Calculated properties

According to the study of a defect (r2SCAN, against HSE06's band edges), interstitial H (H_{i}) in Cu4TiTe4 (space group I-42m) has a defect's formation energy in mid-gap, under the growth that favours it of 1.83 eV. According to r2SCAN+U, TiVO3 (space group R-3) has a volume of 10.5 Å³/atom. According to DFT (r2SCAN), SrB2O2S2 (space group C2/c) has a volume of 19.0 Å³/atom. According to hybrid DFT (HSE06), MgZnGaSbN4 (space group Pc) has a calculated least direct gap of 2.52 eV. At the r2SCAN+rVV10 level, Mg2Zr3Sb3 (space group P63/mcm) shows a magnetic moment of 0.00 μB/atom. According to r2SCAN+rVV10, RbNa2Al4Ti6N13 (space group P3m1) has a shear modulus of 101 GPa and a Young's modulus of 253 GPa. According to r2SCAN+U, a neutral O monovacancy (v_{O}) in tetragonal LaVO4 has a change of the net moment by a vacancy of 2 μB. At the DFT (r2SCAN) level, ordered Ba0.5Sr0.5O (space group R-3m) shows a hole self-trapping energy of 0.40 eV and a depth of the self-trapped hole's level of 1.59 eV. According to r2SCAN+rVV10, kesterite Cu2ZnGeTe4 has a shear modulus of 27 GPa and a Young's modulus of 70 GPa. According to DFT (r2SCAN), CsCdAl2P3 (space group Ama2) has a formation energy of -0.61 eV/atom. At the DFT (LDA) level, the ZrNi4Ge2(2 1 0) surface (space group P42/mnm) (no spin) shows a work function of 4.53 eV. At the r2SCAN+rVV10 level, the AcI3(10-10) surface (space group P63/m) shows an ionization potential of 6.66 eV. According to DFT (r2SCAN), KNi4Ge3 (space group P4/mmm) has a density of 5.90 g/cm³, an energy above competing phases of 132 meV/atom, a cohesive energy of 4.02 eV/atom and a states at Fermi level of 0.38 per eV per atom. According to HSE06 with spin-orbit coupling, LiInOF2 (space group Pnma) has a calculated band gap of 4.62 eV. According to a fit to the RPA's screening (on r2SCAN's bands), Cs8Pb7HgBr24 (space group P-1) has an inverse range of the screening of 1.10 Å⁻¹. According to DFT (r2SCAN), the Ce2TaC2(0 1 0) surface (space group Immm) has a surface energy of 1.16 J/m2.